monoclinic Ca₂Ti₆O₁₁N₂ (space group Cm) by HSE06 -> calculated smallest valence-to-conduction band separation at the same k-point 3.24 eV, calculated band gap including spin-orbit coupling 2.95 eV
NaLi6IrO6 (space group C2/m) by HSE06 -> calculated smallest valence-to-conduction band separation at the same k-point 1.74 eV
orthorhombic Cs₂KTlSb₂ (space group Ibam) by r²SCAN+rVV10 -> calculated smallest valence-to-conduction band separation at the same k-point 0.86 eV, calculated band gap including spin-orbit coupling 0.64 eV
monoclinic CeBiBr₆ (space group C2/m) by r²SCAN+rVV10 -> calculated smallest valence-to-conduction band separation at the same k-point 1.08 eV, calculated band gap including spin-orbit coupling 0.86 eV
orthorhombic Cd₂ZnTe₂Se (space group Cmc2₁) by HSE06 -> calculated smallest valence-to-conduction band separation at the same k-point 1.75 eV, calculated band gap including spin-orbit coupling 1.52 eV, calculated minimum vertical band gap in the presence of SOC 1.52 eV
monoclinic Cs₆H₅F (space group C2/m) by HSE06 -> calculated smallest valence-to-conduction band separation at the same k-point 3.52 eV, calculated band gap including spin-orbit coupling 3.52 eV
RbNa2UCl6 (space group R3) by HSE06 -> calculated smallest valence-to-conduction band separation at the same k-point 3.21 eV
orthorhombic C₉H₁₉AlN₂ (space group Pmmn) by HSE06 -> calculated smallest valence-to-conduction band separation at the same k-point 3.28 eV, calculated band gap including spin-orbit coupling 3.25 eV
tetragonal TlBi₄F₁₃ (space group I-4) by r2SCAN -> calculated smallest valence-to-conduction band separation at the same k-point 4.93 eV, calculated band gap including spin-orbit coupling 4.03 eV
monoclinic SnVF₄ (space group C2/c) by HSE06 -> calculated smallest valence-to-conduction band separation at the same k-point 2.14 eV, calculated band gap including spin-orbit coupling 2.03 eV
barytocalcite Ba₀.₅Ca₀.₅CO₃ by GW (G₀W₀@r²SCAN) -> calculated smallest valence-to-conduction band separation at the same k-point 8.51 eV, QP weight at the VBM 0.80, quasiparticle weight at the conduction band minimum 0.85, calculated band gap including spin-orbit coupling 8.30 eV, calculated minimum vertical band gap in the presence of SOC 8.51 eV
rhombohedral Rb₅CuSb₂ (space group R-3m) by HSE06 -> calculated smallest valence-to-conduction band separation at the same k-point 1.60 eV, calculated band gap including spin-orbit coupling 1.31 eV, calculated minimum vertical band gap in the presence of SOC 1.44 eV
C8H24MnN2Se10Sn4 (space group I-4) by HSE06 -> calculated smallest valence-to-conduction band separation at the same k-point 2.12 eV, calculated band gap including spin-orbit coupling 2.12 eV
orthorhombic potassium arsenite (space group Pbcm) by GW (G₀W₀@r²SCAN) -> calculated smallest valence-to-conduction band separation at the same k-point 6.48 eV, QP weight at the VBM 0.78, quasiparticle weight at the conduction band minimum 0.82, calculated band gap including spin-orbit coupling 6.42 eV, calculated minimum vertical band gap in the presence of SOC 6.48 eV
orthorhombic ordered Mg₀.₅Hg₀.₅Te (space group Pmn2₁) by HSE06 -> calculated smallest valence-to-conduction band separation at the same k-point 1.37 eV, calculated band gap including spin-orbit coupling 1.13 eV, calculated minimum vertical band gap in the presence of SOC 1.13 eV
trigonal TlPaTeO₆ (space group P-31c) by HSE06 -> calculated smallest valence-to-conduction band separation at the same k-point 3.41 eV, calculated band gap including spin-orbit coupling 3.40 eV, calculated minimum vertical band gap in the presence of SOC 3.40 eV
Y2GeTe4 (space group C2/m) by HSE06 -> calculated smallest valence-to-conduction band separation at the same k-point 1.47 eV, calculated band gap including spin-orbit coupling 1.13 eV, calculated minimum vertical band gap in the presence of SOC 1.27 eV
trigonal NaMgSnCl₆ (space group P-31c) by HSE06 -> calculated smallest valence-to-conduction band separation at the same k-point 3.27 eV, calculated band gap including spin-orbit coupling 0.83 eV
Na2BiPuO6 (space group R3) by HSE06 -> calculated smallest valence-to-conduction band separation at the same k-point 1.82 eV
CoSiO3 (space group Pbca) by HSE06 -> calculated smallest valence-to-conduction band separation at the same k-point 4.28 eV
monoclinic KAs₂ (space group C2/m) by HSE06 -> calculated smallest valence-to-conduction band separation at the same k-point 1.19 eV, calculated band gap including spin-orbit coupling 1.09 eV
orthorhombic Li₃Mg₂NbO₆ (space group Fddd) by HSE06 -> calculated smallest valence-to-conduction band separation at the same k-point 5.26 eV, calculated band gap including spin-orbit coupling 5.26 eV
triclinic C₁₁H₁₁Cl₄N₃OPd (space group P-1) by HSE06 -> calculated smallest valence-to-conduction band separation at the same k-point 2.85 eV, calculated band gap including spin-orbit coupling 2.74 eV
orthorhombic Cs₂BaPbSb₂ (space group Pmc2₁) by r²SCAN+rVV10 -> calculated smallest valence-to-conduction band separation at the same k-point 0.58 eV, calculated band gap including spin-orbit coupling 0.29 eV
C28H30N4O14S2 (space group P-1) by r²SCAN+rVV10 -> calculated smallest valence-to-conduction band separation at the same k-point 3.45 eV
monoclinic Li₃Sr₂PaSe₆ (space group C2/m) by HSE06 -> calculated smallest valence-to-conduction band separation at the same k-point 2.75 eV, calculated band gap including spin-orbit coupling 2.68 eV, calculated minimum vertical band gap in the presence of SOC 2.68 eV
rhombohedral Sn₃W(PO₄)₆ (space group R3) by HSE06 -> calculated smallest valence-to-conduction band separation at the same k-point 4.22 eV, calculated band gap including spin-orbit coupling 4.09 eV, calculated minimum vertical band gap in the presence of SOC 4.10 eV
monoclinic K₃Ho₂ErSe₆ (space group C2/m) by HSE06 (remark: 4f levels left out) -> calculated smallest valence-to-conduction band separation at the same k-point 3.30 eV
tetragonal NiInAtO₆ (space group P4₂nm) by HSE06 -> calculated smallest valence-to-conduction band separation at the same k-point 0.83 eV, calculated band gap including spin-orbit coupling 0.83 eV
Zr2Pd2AlBi (space group I-42d) by HSE06 -> calculated smallest valence-to-conduction band separation at the same k-point 0.70 eV, calculated band gap including spin-orbit coupling 0.67 eV, calculated minimum vertical band gap in the presence of SOC 0.67 eV
orthorhombic SrCaZnAsP (space group Cmc2₁) by HSE06 -> calculated smallest valence-to-conduction band separation at the same k-point 1.66 eV, calculated band gap including spin-orbit coupling 1.42 eV
hexagonal Cs₄K₂BiAs (space group P-6m2) by HSE06 -> calculated smallest valence-to-conduction band separation at the same k-point 0.70 eV, calculated band gap including spin-orbit coupling 0.28 eV, calculated minimum vertical band gap in the presence of SOC 0.33 eV